Computed values

SiH3Cl* → SiH2Cl* + H* over Si-terminated NbSi2(10-12) in the presence of 7.8 CH3O per nm², periodic surface cell of 1.53 square nanometres by r2SCAN+rVV10//rev-vdW-DF2 (remark: the same calculation in rev-vdW-DF2 missed its lab check on clean surfaces' barriers; the surface itself rearranges; an adsorbed state may be short-lived; it may split as it lands; the layer rearranges into a higher form than its reference, and a lower one may exist; the barrier may be far too high, as the top wasn't joined to the reactant; no saddle, as the path falls straight to the products) -> maximum energy along the proposed reaction path, relative to the adsorbed reactant 0.89 eV
surface reaction MoO2Br2_ad → MoO2Br_ad + Br_ad on Si-terminated Mo3Si(110) in the presence of 7.4 coadsorbed Cl per nm², periodic surface cell of 1.35 square nanometres by rev-vdW-DF2 (remark: this method missed its lab check on clean surfaces' barriers; the layer rearranges into a higher form than its reference, and a lower one may exist; the barrier may be far too high, as the top wasn't joined to the reactant; no saddle, as the path falls straight to the products) -> maximum energy along the proposed reaction path, relative to the adsorbed reactant 0.66 eV, energy of the highest point on the proposed path relative to the gas-phase reactant -0.63 eV